Calculations on the reaction IrH(PF3)3(a) → Ir(PF3)3(a) + H(a) on IrSi(011), Si termination, b < a < c axis convention with r2SCAN+rVV10//rev-vdW-DF2 (remark: the same calculation in rev-vdW-DF2 missed its lab check; the top lies below the separated reactants or products) yield an intrinsic activation energy of the surface step, from the adsorbed reactant of -0.01 eV.